Simulation summary

Task: estimate the DFT (r2SCAN) result for C at an interstitial site (C_i) in β-silicon nitride [P63/m] (net magnetization 1 μB (q = +1), 2 μB (q = 0), metastable geometry for q = +1) (remark: a lower electronic state was found; such energies were too low in their lab check).
Answer: vertical photoluminescence energy for electron capture at charge +1 1.92 eV and vertical photoionization energy for hole emission from charge state +1 3.07 eV

Task: estimate the r2SCAN+rVV10 result for tin-doped Hf0.5Zr0.5O2 in the polar Pca2_1 phase, Sn on 6.25% of cation sites ((111) film, biaxial strain ε = 0%, one quasi-random cation arrangement in a Hf15Zr15Sn2O64 cell) (remark: not checked against measurements).
Answer: direction-averaged clamped-strain static permittivity 22.7, clamped out-of-plane dielectric constant of the film (static) 22.4, tr(ε∞)/3 4.88, static dielectric tensor component ε11 at fixed strain, with 1 along the long axis a 19.6, ε22^S (static) 24.2 and static dielectric constant parallel to the polarization axis c at constant strain 24.3

Task: estimate the RPBE//r2SCAN+rVV10 result for the reaction O-H* + CoCp2 → O-Co(C5H5)* + CpH (first ligand exchange) on α-cristobalite SiO2(101) with 4.9 Q3 silanols (single Si-OH) per nm² (periodic surface cell, 1.63 nm²) (remark: not checked against measurements; its electronic state is in doubt).
Answer: energy of reaction between isolated reactants and isolated products 1.34 eV, overall reaction energy at the best site found, separated reactants to separated products 1.13 eV and ΔE_des of the gaseous product 0.52 eV

Q: What does PBEsol ΔSCF on r2SCAN+rVV10 geometries give for an O atom (in ClOS; bonded to S, and to Hf of the surface) of reacted SOCl2 (split into ClO2S (with O from the slab, on Hf) and Cl (on Hf)) on HfO2 (amorphous, 6.7 surface OH per nm²) (adsorbed at an areal density of 0.84/nm²) (remark: not checked against measurements; one small patch, and a learned potential made the glass; other products may be lower)?
A: The O 1s CLS vs. S-bonded O in gas-phase SOCl2 is -2.83 eV.

Task: estimate the RPBE//rev-vdW-DF2 result for Mo(CH3NCH2)(N(CH3)2)3 adsorbed on Si-terminated hexagonal MoSi2(10-11) (remark: the same calculation in rev-vdW-DF2 missed its lab check; some starts fell apart, so it may be short-lived).
Answer: formation energy ΔEf with respect to solid molybdenum and gaseous CH4, NH3 and H2 11.26 eV

Task: estimate the r2SCAN+rVV10 result for a C atom (in C2H6Ga; bonded to 3 H and Ga, and to Mo of the surface) of the adsorbed product of the step GaMe3 → GaMe2* + Me* on Mo(110) (clean surface) (adsorbed at an areal density of 0.89/nm²) (remark: the product may have lower forms).
Answer: shortest C–H bond length 1.09 Å, maximum C–H bond length 1.11 Å, interatomic distance between bonded C and Ga atoms 2.05 Å, d(C–Mo_surf) 2.62 Å and perpendicular height above the outermost heavy atom of the adsorbate-free substrate 2.7 Å

Task: estimate the PBE0-D3(BJ)/SMD//B3LYP-D4 result for the aqueous cleavage of the Si-F bond of SiF3-F by NH3 (3 further explicit waters, etchant at 1 mol/L, an alternative to the lowest path found, associative path) (remark: this method missed its lab check; rough, as a constrained structure stands in for a saddle).
Answer: Gibbs free energy of activation ΔG‡ at 25 °C for the greatest climb from the reactants or any previously reached minimum 77.7 kJ/mol

Q: What does ωB97X-D3(BJ) give for gaseous VOCl2 (name: dichlorooxovanadium)?
A: The V partial atomic charge (Hirshfeld) is 0.57 e, the O partial atomic charge (Hirshfeld) is -0.26 e, the Hirshfeld atomic charge of each Cl is -0.15 e, the spin population (Hirshfeld) of the vanadium atom is 1.06, the spin population (Hirshfeld) of the oxygen atom is -0.08 and the Hirshfeld spin population ρ_spin of each Cl is 0.01.